{"compound": "diamond cubic Si", "space_group": "Fd-3m", "system": "interstitial Os, charge 0, spin 1, about Td symmetry, nucleus: Si with 4 Si at 2.36 Å, 6.08 Å from the atom with the most spin, mean of 24 alike", "method": "PBEsol on HSE06 geometries", "Voronoi spin population of the atom [electrons]": 0.006}
{"compound": "beta-Si3N4", "space_group": "P6_3/m", "system": "Mn_Si, charge -2, spin 5/2, about Cs symmetry, nucleus: Si with 4 N at 1.65 to 1.76 Å, 3.13 Å from the atom with the most spin, mean of 2 alike", "method": "r2SCAN on HSE06 geometries", "Voronoi spin population of the atom [electrons]": 0.016}
{"compound": "low quartz (SiO2)", "system": "v_O-Hf_Si pair, charge -1, spin 1/2, about C1 symmetry, nucleus: Si with 4 O at 1.58 to 1.63 Å, 3.23 Å from the atom with the most spin", "method": "DD-PBE0 on HSE06 geometries", "remark": "a lower, rearranged state exists", "Voronoi spin population of the atom [electrons]": 0.009}
{"compound": "4H-SiC", "space_group": "P63mc", "system": "N on C's site next to interstitial O, 4H polytype, charge 0, spin 1/2, on the quasi-cubic site of C, about Cs symmetry, nucleus: Si with 4 C at 1.88 to 1.89 Å, 2.71 Å from the atom with the most spin, mean of 2 alike", "method": "PBEsol on HSE06 geometries", "remark": "this charge is never the stable one", "Voronoi spin population of the atom [electrons]": 0.039}
{"compound": "monoclinic HfO2", "space_group": "P2_1/c", "system": "Ta_Hf, charge 0, spin 1/2, about C1 symmetry, nucleus: Hf with 7 O at 2.04 to 2.26 Å, 3.29 Å from the atom with the most spin", "method": "r2SCAN on HSE06 geometries", "Voronoi spin population of the atom [electrons]": 0.001}